Simulation summary

When Ti3V2CrN6 (C2/m) is calculated with HSE06, the net spin moment is 0.4 μ_B/atom.
When RbIrF6 (R-3m) is calculated with HSE06, the net spin moment is 0.2 μ_B/atom.
When W2Ti3C5 (P-6m2) is calculated with WC, the net spin moment is 0.0 μ_B/atom.
We ran MS0 on CdI2-type VTe2 (-1.5% (0001) biaxial strain) and found that its net spin moment is 0.5 μ_B/atom.
We ran r2SCAN-L on TiCu3 (I4/mmm) (on the lattice of TiAl3) and found that its net spin moment is 0.2 μ_B/atom.
When La4CoIr3Ge4 (I-42m) is calculated with PBEsol, the net spin moment is 0.0 μ_B/atom.
We ran r²SCAN on ZrMnCo3Cu (R3m) and found that its net spin moment is 1.2 μ_B/atom.
When Gd2Si2O7 (C2/m) (at 5 gigapascals) is calculated with DD-r2SCANH, the net spin moment is 1.3 μ_B/atom.
We ran LDA on W2Cr3Fe (Amm2) and found that its net spin moment is 0.3 μ_B/atom.
We ran HSE12s on Sc2CoAg (P4/mmm) (remark: doubtful) and found that its net spin moment is 0.3 μ_B/atom.
When MoFe2ScN (P4/mmm) is calculated with PBEsol, the net spin moment is 0.0 μ_B/atom.
We ran LDA (VWN) on EuCuSF (P4/nmm) and found that its net spin moment is 1.7 μ_B/atom.
When NiAs-type CrS (with the lattice vectors of NbS) is calculated with PBEsol, the net spin moment is 1.5 μ_B/atom.
When MoRhNi (P6_3/mmc) (with the lattice vectors of TaRhNi) is calculated with WC, the net spin moment is 0.3 μ_B/atom.
We ran PBEsol on CoAlGe (P4/nmm) and found that its net spin moment is 0.1 μ_B/atom.
We ran LDA on Cu2InCoSe4 (I-42m) and found that its net spin moment is 0.3 μ_B/atom.
We ran HSE06 on Ti6Al2C (Fm-3m) and found that its net spin moment is 0.3 μ_B/atom.
We ran HSE06 on CoRh2Pt (I-4m2) (with the lattice vectors of RuRh2Pt) and found that its net spin moment is 0.9 μ_B/atom.
When GdAsO4 (I41/amd) is calculated with PBE0, the net spin moment is 1.2 μ_B/atom.
When FeNi4 (Immm) is calculated with WC, the net spin moment is 1.0 μ_B/atom. When Fe0.2Ni0.8 (alloy, Fm-3m) is measured, the saturation moment per atom is 1.04 μB.
We ran LDA on FeMg2 (Cmcm) and found that its net spin moment is 0.8 μ_B/atom.
When NiCoS2 (P-4m2) is calculated with HSE06, the net spin moment is 0.2 μ_B/atom.
We ran PBEsol on Ti2NiGa (P4/mmm) (on the lattice of Sc2NiGa) and found that its net spin moment is 0.2 μ_B/atom.
We ran LDA on D019 Fe3Ga (P63/mmc) (+0.8% uniaxial strain along [0001]) and found that its net spin moment is 1.3 μ_B/atom.